DFT results

tetragonal Sn3Sb2As (space group #139), neutral vacant Sn site (next to 1 As and 5 Sb), 30-atom cell / HSE03 / density of states within about 0.4 eV of the Fermi energy: 0.428 states/eV per atom
monoclinic Ba5Mg (space group #12) / r2SCAN+D3(BJ) / density of states within about 0.2 eV of the Fermi energy: 1.427 states/eV per atom
monoclinic LaBiO2Se (010) surface (space group #11), 8.1 Å film / SevenNet-l3i5 (machine-learned potential) / surface energy: 0.51 J/m2
tetragonal MnGa5 (space group #140), Zn replacing Ga (9-fold site), 1 in 20 / MACE-MPA-0 (machine-learned potential) / energy of substitution: 0.25 eV
tetragonal Nb5Se2 (space group #139), two-dimensional crystal, 1 layer / DFT-r2SCAN (remark: doubtful: it includes the strain energy of another functional's geometry) / ΔEf: -0.51 eV per atom
tetragonal Fe3Co3Ni (110) surface (space group #107), 5.2 Å film / DFT-PBEsol / computed band-gap energy: 0.00 eV
tetragonal Ta8Co (110) surface (space group #139), 6.8 Å film / DFT-r2SCAN / surface energy: 2.76 J/m2
monoclinic Al11InSb12 (space group #8) / PET-OMAD-S (machine-learned potential) (remark: doubtful: it relaxed to a cell whose proportions differ from the given one's by over 8%) / incompressibility: 56 GPa